Calculated properties

1. MgF2(110), ligand transfer F* + BCl3 → Cl* + BFCl2, which hands Cl to a top Mg atom (originally bonded to 5 F; already with 1 Cl in place of as many F), surface unit cell of 1.58 nm²: r2SCAN+rVV10 (remark: not checked against measurements; a state may be metastable) E_rxn for the most stable form of the surface found, isolated reactants to isolated products -0.34 eV
2. TiN(100) in which 1.4 N per nm² have been replaced by O, from an initially bare slab, recoil ejection of O from the surface, single trajectory, O bonded to 5 Ti atoms of the slab and 0.14 Å lower than the highest atom, given 8.929 eV of kinetic energy along the outward normal, 0.71 nm² supercell, T = 0 K: r2SCAN molecular dynamics instantaneous E_k of O in the surface-normal direction at 5.25 fs 8.39 eV, instantaneous E_k of O in the surface-normal direction at 10.77 fs 7.17 eV, instantaneous E_k of O in the surface-normal direction at 15.81 fs 5.76 eV, instantaneous E_k of O in the surface-normal direction at 22.83 fs 3.82 eV, instantaneous E_k of O in the surface-normal direction at 31.69 fs 2.29 eV, instantaneous E_k of O in the surface-normal direction at 41.08 fs 1.47 eV
3. an O vacancy near the interface of amorphous SiO2 on amorphous InGaZnO4 (model 2), 1.8 Å into the amorphous SiO2 from interface 1, total charge 0, reaction: among the atoms of Si-Si + H2S, a step that breaks In-O, In-O, In-O, Zn-O, O-H and Si-S and forms In-O, In-O, In-O, In-S, Zn-S, Zn-O and Si-H: HISS (remark: one path at one site in one model; may include a change elsewhere in the stack; only one step of a longer route, starting from an intermediate; not checked against measurements) final-state energy relative to the isolated neutral site and gas-phase H2S -3.40 eV
4. Ni_i in amorphous ZnSnO3, charge q = +3, E_F − E_VBM = E_g/2, mean of the per-cell minimum-energy sites: HSE06 on r2SCAN geometries (remark: not checked against measurements; a learned potential made the glass; charge or spin leaves the guest in some cells) solution energy (atomic Ni reference) -5.13 eV
5. a Si vacancy near the interface of SiO2 on relaxed Si0.5Ge0.5(001), 1.8 Å into the Si0.5Ge0.5 from interface 2, at a site bonded to 1 Ge + 1 O + 2 Si: HISS (remark: one site in one model; not converged with the cell's size; the same calculation in HSE06 missed its lab check) disproportionation energy U_eff for 2 D^q → D^(q+1) + D^(q−1), q = -1 0.62 eV
6. Pca2₁ Hf0.5Zr0.5O2 with 6.25% Y on cation sites and 3.12% Cl on anion sites, zero stress, single Hf15Zr15Y2O62Cl2 SQS, single domain, axis 1 ∥ long axis, axis 3 ∥ P (fluorite reference): PBEsol (remark: not checked against measurements) piezoelectric coefficient e33 -1.55 C m⁻², piezoelectric coefficient e31 -1.57 C m⁻², piezoelectric coefficient e32 -1.66 C m⁻², piezoelectric coefficient e15 -0.23 C m⁻², piezoelectric coefficient e24 0.62 C m⁻²
7. Pd2Si (palladium silicide) in P-62m, vacancy-assisted Mg migration, substitutional on the Pd site, paired with V_Pd: PBEsol on r2SCAN geometries (remark: the same calculation in r2SCAN missed its lab check; the whole cell distorts, so it may depend on the cell's size) activation energy of diffusion at a fixed vacancy concentration 1.45 eV
8. gas-phase dissociation Cu(allyl)⁻ → Cu + allyl⁻: ωB97M-V//ωB97X-D3(BJ) (remark: not checked against measurements) E_diss at 0 K 1.89 eV
9. HfSi2 in Cmcm, free-standing 0.58 nm diameter [001] nanowire, 6 atoms per repeat, as Hf2Si4, 300 K, current along the wire: r2SCAN (remark: not checked against measurements; its moments are unsure; another spin state competes) ballistic Landauer conductance 2.02 G₀, G_ballistic/A 0.588 ×10¹⁵ S/m², ratio of ballistic conductance per cross-sectional area to that of the bulk 1.41, conductivity relative to bulk at the same constant relaxation time 1.31
10. the reaction Hf(CH3O)(MeCp)(CH3)* → Hf(CH3O)(CH3)* + (MeCp)* on Si-terminated HfSi(210) (axes b < c < a): rev-vdW-DF2 (remark: the barrier may be too low, as DFT didn't follow the whole path; a much lower path may exist) Hf-C bond length in the transition state (breaking bond) 3.59 Å, magnitude of the TS imaginary frequency with the slab atoms held fixed 17 cm⁻¹, net Bader charge on the adsorbate in the activated complex -0.15 e, zero-point energy correction to the forward activation energy -0.03 eV
11. antipolar orthorhombic (Pbca) HfO2 with Ba on 6.25% of the cation sites and compensating vacancies on 3.12% of the O sites, clamped to the polar phase's (111) plane at -2% biaxial strain, in its own lowest orientation, one quasi-random Hf30Ba2O62 cell: r2SCAN (remark: not checked against measurements) shortest edge length of the pseudo-cubic unit cell 4.975 Å, middle pseudocubic lattice parameter 5.103 Å, longest pseudocubic lattice parameter 5.255 Å
12. reaction Al(C2H5)(hfac)* → Al(C2H5)* + hfac* on Al/Cu-terminated η2-CuAl(001) (axes b < c < a), hfac: hexafluoroacetylacetonate: harmonic transition-state theory on RPBE//rev-vdW-DF2 (remark: only an estimate, as no saddle converged; further bonds break past the saddle) log₁₀ of the forward rate constant k_f (s⁻¹) at 200 °C -5.0, log₁₀ of the forward rate constant k_f (s⁻¹) at 300 °C -1.7, log₁₀ of the forward rate constant k_f (s⁻¹) at 400 °C 0.7, log10 of the reverse rate coefficient in s⁻¹ per surface site at 300 °C, for unit coverages of the reacting species 4.5